Calculated properties

crystal  space group  functional  G_VRH [GPa]  Young's modulus (Voigt–Reuss–Hill average) [GPa]
Ga2Al2PAs3  Amm2  GGA-PBEsol  42.97  108.1